{"compound": "CN/Pt(111)", "method": "rev-vdW-DF2", "nearest surface Pt distance from adsorbate C [Å]": 2.05, "nearest surface Pt distance from adsorbate N [Å]": 2.27, "C–N bond distance in the adsorbate [Å]": 1.22}
{"compound": "cyclic fragment cyclo[CH₂CH₂CHCHCH₂CHCHCH] on the Si-terminated PtSi(011) slab (cell axes b < a < c)", "method": "rev-vdW-DF2", "remark": "the surface itself rearranges", "nearest surface Pt distance from adsorbate C [Å]": 2.39, "nearest surface Si distance from adsorbate C [Å]": 1.92, "length of the longest C-C bond within the adsorbed species [Å]": 1.56}